{"formula": "In₃HgBa", "sg": "I4mm", "xc": "r²SCAN+rVV10", "E_f [eV per atom]": -0.52}
{"formula": "W₃CsO₉", "sg": "P6/mmm", "xc": "r²SCAN+rVV10", "E_f [eV per atom]": -2.43}